{"compound": "Au3NbTe4", "space_group": "P-43m", "system": "temperature: 900, phases: crystal", "method": "r2SCAN+rVV10", "volume of the crystal at 900 K, by ab initio dynamics [Å³ per atom]": 30.94}